DFT results

Crystal; Symmetry; Theory; Result
CoSiZr; Pnma; GGA-PBE; volume 14.8 Å^3/atom
ReV; Pm3̄m; r²SCAN; "modulus of rigidity 154 GPa; elastic modulus (E) 395 GPa"